DFT results

compound; system; method; remark; work function shift ΔΦ on coating (vacuum-level step, excluding band bending) [eV]
bare rutile SnO2(110); ordered monolayer of the sulfonic acid C12H26O3S (R-SO3H → RSO3* + H*, R = dodecyl, H* on a surface anion), 2.33 molecules per nm², 1 per cell; BEEF-vdW on rev-vdW-DF2 geometries; "this kind of calculation missed its lab check; sensitive to the slab's thickness; such changes were mostly too negative"; -1.17